SevenNet-0 (machine-learned potential) run on Mg2SnGeO6 [No. 146] finished: bulk modulus = 149 GPa
PET-OMAD-S (machine-learned potential) run on CsCl-type CaHg finished: bulk modulus = 39 GPa
r2SCAN meta-GGA run on TiNbRu2 [No. 225] finished: bulk modulus = 242 GPa
GGA-PBEsol run on fcc ruthenium finished: bulk modulus = 339 GPa [measured: Ru (P63/mmc): bulk modulus = 316 GPa]
PET-MAD-S 1.6 (machine-learned potential) run on Nb4VC2N3 [P-6m2] finished: bulk modulus = 251 GPa
GGA-PBE run on SrBaF4 [P4/mmm] finished: bulk modulus = 59 GPa
GGA-PBEsol run on Mg3BiH3 [Pm-3m] finished: bulk modulus = 37 GPa
MACE-MPA-0 (machine-learned potential) run on Fe7Pt [No. 65] finished: bulk modulus = 200 GPa
MACE-MPA-0 (machine-learned potential) run on ordered Si0.75Sn0.25 [No. 115] finished: bulk modulus = 74 GPa
SevenNet-l3i5 (machine-learned potential) run on InGaAl4N6 [Cm] finished: bulk modulus = 177 GPa
PET-OMat-S (machine-learned potential) run on TaMoC2 [No. 123] finished: bulk modulus = 323 GPa
GGA-PBE run on ordered ZnSe0.75S0.25 [No. 221] finished: bulk modulus = 75 GPa
GGA-PBEsol run on TiNb2MoN4 [No. 156] finished: bulk modulus = 334 GPa
GGA-PBE run on rock-salt scandium monosulfide finished: bulk modulus = 100 GPa
GFN1-xTB (tight binding) run on In4GaBN6 [No. 8] finished: bulk modulus = 103 GPa
EAM (force field) run on FePtNi2 [No. 25] finished: bulk modulus = 181 GPa